DFT results

193Ir Mössbauer spectroscopy of Ti2Ni9Ir in C2/m was studied in r2SCAN, where its quadrupole splitting (Ir) equals 1.71 mm/s, its field gradient Vzz (Ir) equals 11.1 ×10²¹ V/m² and its field gradient's asymmetry (Ir) equals 0.15.